Calculated properties

CuFeMn2O6 (R3) | DFT-r2SCAN | calculated HOMO-LUMO energy gap ΔEHL 0.177 eV
Ba4Ti2PtO10 (Cmce), K substituting for Ba (9-fold site), 1 in 8 | PBE0 (remark: doubtful: the result may have an error that comes from the set-up or the analysis) | calculated HOMO-LUMO energy gap ΔEHL 0.000 eV
Cu2InGaSe4 (I-4), Ag atom occupying a Cu lattice site (site 1 of 2), sublattice concentration 1/8 | DFT-PBE | calculated HOMO-LUMO energy gap ΔEHL 0.022 eV
carbon, substitutional N impurity in a sheet, doped with 12.5% nitrogen, biaxially strained in-plane by +1.5% | DFT-HSE06 | calculated HOMO-LUMO energy gap ΔEHL 0.000 eV
silicon carbide (C2/m), B atom occupying a C lattice site, sublattice concentration 1/14 | PBE+D3(BJ) | calculated HOMO-LUMO energy gap ΔEHL 0.000 eV
TeSe (P3221) | DFT (LDA) | calculated HOMO-LUMO energy gap ΔEHL 0.064 eV
TiSnS3Se (P3m1), Ta atom occupying a Ti lattice site, sublattice concentration 1/4 | DFT-HSE06 (remark: doubtful: the step to a band edge, which was taken from another method's bands, may not hold here) | calculated HOMO-LUMO energy gap ΔEHL 0.000 eV
Al4PAs3 (Pmm2), neutral As antisite on the Al site (next to 2 As and 2 P), simulation box of 32 atoms | DFT (LDA) | calculated HOMO-LUMO energy gap ΔEHL 0.301 eV
Ga3Al2As2Sb3 (Cm), neutral Ga monovacancy (next to 1 As and 3 Sb), simulation box of 30 atoms | DFT-r2SCAN | calculated HOMO-LUMO energy gap ΔEHL 0.000 eV
Zn2PI, S atom occupying a P lattice site in a sheet, sublattice concentration 1/9 | HSEsol | calculated HOMO-LUMO energy gap ΔEHL 1.037 eV | net spin magnetic moment per cell 1 Bohr magnetons | largest single-site spin moment (m_max) 0.281 Bohr magnetons
MgMn2Te3 (P-3m1), Cu atom occupying a Mn lattice site (next to 1 Mg, 1 Mn and 6 Te), sublattice concentration 1/12 | DFT-PBE (remark: doubtful: the moment doesn't fit the electron count, so bands are partly filled on this k-mesh) | calculated HOMO-LUMO energy gap ΔEHL 0.000 eV
Na3AlGeSe (Cc), neutral Al monovacancy, simulation box of 24 atoms | DFT (LDA) | calculated HOMO-LUMO energy gap ΔEHL 0.000 eV
Y2Sc3InN6 (Cm), neutral N self-interstitial, simulation box of 24 atoms | BLYP | calculated HOMO-LUMO energy gap ΔEHL 0.000 eV
ScInN2 (P3m1), Ti substituting for In (site 1 of 3), 1 in 9 | PBE0 | calculated HOMO-LUMO energy gap ΔEHL 0.000 eV
LaZnSbO (P4/nmm), neutral Zn vacancy, 32-atom cell | DFT-PBE | calculated HOMO-LUMO energy gap ΔEHL 0.000 eV
In4Te2SeS (P3m1) | HSE06@PBE (remark: doubtful: the step to a band edge, which was taken from another method's bands, may not hold here) | calculated HOMO-LUMO energy gap ΔEHL 0.000 eV